According to DFT-PBEsol, α-germanium telluride [R3m, rhombohedral] (-1.5% biaxial strain in the (0001) plane) has an E_strain of 3.982 meV/atom and a mean biaxial stress (tension positive) of -1.588 GPa.
According to PET-MAD-S 1.6 (machine-learned potential), Y3Au3Sb4 [I-43d] (+2.4% biaxial strain in the (001) plane, other dimensions held) has an E_strain of 15.09 meV/atom and a mean biaxial stress (tension positive) of 3.904 GPa.
According to optB88-vdW, Ga3InSeS3 [P3m1, trigonal] (-3% uniaxial strain along [0001], other dimensions held) has an E_strain of 3.402 meV/atom and a uniaxial stress σ (positive in tension) of -1.605 GPa.
According to PET-OMat-S (machine-learned potential), RuCo2NiSi8 [Pmmm] (+1.2% shear strain between [010] and [100]) has an E_strain of 0.362 meV/atom and a shear stress component of 0.758 GPa.
At the PET-MAD-S 1.6 (machine-learned potential) level, Ti2LaKO6 [Pmm2, orthorhombic] (+3.6% shear strain between [001] and [010]) shows an E_strain of 4.914 meV/atom and a shear stress component of 3.638 GPa.
At the PET-OMat-S (machine-learned potential) level, Hf2ZrMoN4 [P3m1] (+3.6% shear strain between [1-100] and [0001]) shows an E_strain of 5.384 meV/atom and a shear stress component of 4.028 GPa.
According to DFT-PBE, CuAg7O4 [R-3m] (+1% biaxial strain in the (10-10) plane) has an E_strain of 0.080 meV/atom and a mean biaxial stress (tension positive) of 0.131 GPa.
At the DFT-PBEsol level, PtCoO2 [R-3m] (-0.75% biaxial strain in the (11-20) plane) shows an E_strain of 2.279 meV/atom, a mean biaxial stress (tension positive) of -4.322 GPa and an average electron speed at the Fermi level of 6.264 10⁵ m/s.
According to Tersoff (force field), Ge9Si7 [P3m1] (+1.5% biaxial strain in the (10-10) plane) has an E_strain of 5.325 meV/atom and a mean biaxial stress (tension positive) of 2.608 GPa.
At the PET-OMAD-S+D3(BJ) (machine-learned potential) level, empressite (AgTe) (-2.4% biaxial strain in the (001) plane) (remark: doubtful: it relaxed to a cell whose proportions differ from the given one's by over 8%) shows an E_strain of 7.518 meV/atom and a mean biaxial stress (tension positive) of -2.092 GPa.
According to PET-MAD-S 1.6 (machine-learned potential), CoNi3Si4 [R3] (-1% uniaxial strain along [0001]) has an E_strain of 0.413 meV/atom and a uniaxial stress σ (positive in tension) of -1.271 GPa.
According to PET-MAD-S 1.6 (machine-learned potential), Ga5In3N4As4 [P3m1, trigonal] (+0.75% uniaxial strain along [1-100]) has an E_strain of 0.234 meV/atom and a uniaxial stress σ (positive in tension) of 0.590 GPa.
At the revPBE level, rutile TiO2 [P42/mnm] (+1.5% uniaxial strain along [001]) (remark: doubtful: it includes the strain energy of another functional's geometry) shows an E_strain of -2.209 meV/atom.
According to PBE+D4, zabuyelite (lithium carbonate) [C2/c, monoclinic] (-2.25% biaxial strain in the (100) plane) has an E_strain of 3.248 meV/atom and a mean biaxial stress (tension positive) of -2.339 GPa.
At the EAM (force field) level, NiPt2Fe [P4/mmm, tetragonal] (+2.25% shear strain between [100] and [001]) shows an E_strain of 1.754 meV/atom and a shear stress component of 1.965 GPa.
According to PET-OMAD-S (machine-learned potential), GaSbP6 [R3m, rhombohedral] (+2% biaxial strain in the (0001) plane, other dimensions held) has an E_strain of 7.681 meV/atom and a mean biaxial stress (tension positive) of 3.109 GPa.